[HSE06 on r2SCAN geometries] Mn-doped 4H-SiC (P6₃mc, 1.3×10²¹ cm⁻³, 2.78% of Si sites substituted), periodic array of neutral dopants, site beside 4 C (quasi-cubic), at the undoped r2SCAN lattice, site symmetry 3m, no spin-orbit coupling (remark: not checked against measurements; another form is close in energy, and other methods may prefer it): shift of the lowest majority-spin VBM-derived level upon doping = -0.131 eV, majority-spin spectral weight of the lowest VBM sublevel = 82 %, change in energy with doping of the next-to-lowest level split from the top of the valence band, for majority spin = 1.734 eV, 2nd-lowest E_v sublevel spectral weight (majority spin) = 12 %